Q: What does rev-vdW-DF2 give for the neutral Vac_V defect in orthorhombic V2TiSi6 (#21) (36-atom cell, chemical potentials of the pure elements) (remark: doubtful: it includes the strain energy of another functional's geometry)?
A: The defect formation enthalpy ΔHf is 3.5 eV.

Task: estimate the r2SCAN result for the neutral V_Ga defect in rhombohedral GaAl3Sb3As (#160) (32-atom cell, chemical potentials of the pure elements).
Answer: defect formation enthalpy ΔHf 2.9 eV

Task: estimate the r2SCAN+SOC result for the neutral V_N defect (next to 2 Hf, 1 Ti and 3 Zr) in monoclinic TiZr4HfN6 (#6) (24-atom cell, chemical potentials of the pure elements).
Answer: defect formation enthalpy ΔHf 3.5 eV

Q: What does r2SCAN give for the neutral V_S defect in a sheet of ordered PtS0.5Te1.5 (36-atom cell, chemical potentials of the pure elements)?
A: The defect formation enthalpy ΔHf is 1.7 eV.

Q: What does PET-OMat-S+D3(BJ) (machine-learned potential) give for the neutral Se_Sn defect (next to 1 S and 5 Se) in monoclinic Sn2Ge2SSe7 (#6) (24-atom cell, chemical potentials of the pure elements)?
A: The defect formation enthalpy ΔHf is 1.5 eV.

Task: estimate the PBEsol result for the neutral V_Se defect (next to 2 Cr, 1 Cu and 1 Sb) in rhombohedral Cr3Cu2SbSe8 (#166) (28-atom cell, chemical potentials of the pure elements).
Answer: defect formation enthalpy ΔHf 2.0 eV

Q: What does PBEsol give for a neutral W vacancy (site 1 of 7) in Ta3W13 (Amm2) (32-atom cell, Ta-rich)?
A: The defect formation enthalpy ΔHf is 3.9 eV.

Task: estimate the BLYP result for the neutral V_S defect (next to 6 Pb) in trigonal Pb2MgS2Se (#156) (24-atom cell, chemical potentials of the pure elements) (remark: doubtful: it includes the strain energy of another functional's geometry).
Answer: defect formation enthalpy ΔHf 1.7 eV

Task: estimate the HSE06 result for the neutral Pd_Al defect in rhombohedral AlZnPdBa (#160) (32-atom cell, chemical potentials of the pure elements) (remark: doubtful: it includes the strain energy of another functional's geometry).
Answer: defect formation enthalpy ΔHf -0.2 eV

Task: estimate the MACE-MPA-0 (machine-learned potential) result for the neutral V_Al defect (site 1 of 2) in tetragonal Al2MgSe4 (#82) (35-atom cell, chemical potentials of the pure elements).
Answer: defect formation enthalpy ΔHf 4.8 eV

Task: estimate the LDA result for a neutral Sc vacancy (next to 12 Al, 1 La and 3 Sc) in LaSc3Al8 (P3m1) (36-atom cell, from the pure elements) (remark: doubtful: it includes the strain energy of another functional's geometry).
Answer: defect formation enthalpy ΔHf 2.8 eV

Task: estimate the WC result for the neutral Sb_Au defect in hexagonal Ga2Au2Sb (#194) (30-atom cell, chemical potentials of the pure elements) (remark: doubtful: it includes the strain energy of another functional's geometry).
Answer: defect formation enthalpy ΔHf 0.8 eV

Task: estimate the PET-MAD-S 1.6 (machine-learned potential) result for the neutral He_i defect in tetragonal In12MgCa3 (#123) (32-atom cell, chemical potentials of the pure elements).
Answer: defect formation enthalpy ΔHf 1.9 eV

Task: estimate the r2SCAN result for the neutral Sn_Ni defect (next to 6 Sn and 3 Y) in trigonal SnNiY (#157) (27-atom cell, chemical potentials of the pure elements).
Answer: defect formation enthalpy ΔHf 2.3 eV

Task: estimate the SevenNet-0 (machine-learned potential) result for the neutral V_I defect (4-fold site) in tetragonal TlLi2I3 (#115) (48-atom cell, chemical potentials of the pure elements).
Answer: defect formation enthalpy ΔHf 2.1 eV

Task: estimate the mBEEF result for a neutral N vacancy (site 3 of 3) in PbN3Cl (P21/m) (40-atom cell, from the pure elements) (remark: doubtful: it includes the strain energy of another functional's geometry).
Answer: defect formation enthalpy ΔHf 0.0 eV

Task: estimate the OFR2 result for a neutral As-on-Ga antisite (site 5 of 6) in Ga6P2AsSb3 (P1) (24-atom cell, from the pure elements) (remark: doubtful: it includes the strain energy of another functional's geometry).
Answer: defect formation enthalpy ΔHf 1.7 eV

Q: What does HSE06 give for the neutral V_S defect (site 3 of 3) in hexagonal CrY3BeS7 (#173) (24-atom cell, chemical potentials of the pure elements) (remark: not the ground state; doubtful: it includes the strain energy of another functional's geometry)?
A: The defect formation enthalpy ΔHf is 2.5 eV.

Task: estimate the SCAN result for the neutral Sn_i defect in monoclinic Sn2Ge4SeTe5 (#6) (48-atom cell, chemical potentials of the pure elements) (remark: doubtful: it includes the strain energy of another functional's geometry).
Answer: defect formation enthalpy ΔHf 0.8 eV

Q: What does PBEsol give for the neutral V_Co defect in rhombohedral CoTeS2 (#166) (28-atom cell, chemical potentials of the pure elements)?
A: The defect formation enthalpy ΔHf is 1.9 eV.

Q: What does mBEEF give for the neutral V_Te defect (next to 2 Ti and 1 Zr) in a sheet of ordered Zr0.25Ti0.75Te2 (36-atom cell, chemical potentials of the pure elements) (remark: doubtful: it includes the strain energy of another functional's geometry)?
A: The defect formation enthalpy ΔHf is 1.7 eV.

Q: What does PBEsol give for the neutral Ga_Cr defect in tetragonal Al2GaCr (#139) (32-atom cell, chemical potentials of the pure elements)?
A: The defect formation enthalpy ΔHf is 1.8 eV.

Task: estimate the r2SCAN+rVV10 result for the neutral V_Ag defect (site 1 of 2) in tetragonal CuAg2SiS4 (#82) (32-atom cell, chemical potentials of the pure elements).
Answer: defect formation enthalpy ΔHf 1.1 eV

Task: estimate the PBEsol result for the neutral V_Cd defect in trigonal Zn3CdS2Te2 (#156) (32-atom cell, chemical potentials of the pure elements) (remark: doubtful).
Answer: defect formation enthalpy ΔHf 2.8 eV